{"formula": "CoNiCu3", "sg": "Imm2, no. 44", "xc": "PBEsol", "magnetization M [Bohr magnetons per atom]": 0.4}
{"formula": "B19 TiPt", "sg": "Pmma", "xc": "r2SCAN+SOC", "remark": "doubtful: it includes the strain energy of another functional's geometry", "enthalpy of formation [eV/atom]": -1.0}
{"formula": "Cd6Se5Te", "sg": "P31m, no. 157", "case": "(10-10) face, 13.1 Å film", "xc": "PBEsol", "electron affinity (EA) [eV]": 4.4}
{"formula": "SnGe5", "sg": "P-3m1, no. 164", "case": "Sn_i^{×}, 36-atom cell", "xc": "PBEsol", "remark": "doubtful: the cell, or its vacuum, may be too small for this result", "average DOS within approximately ±0.4 eV of the Fermi level [states/eV per atom]": 0.210}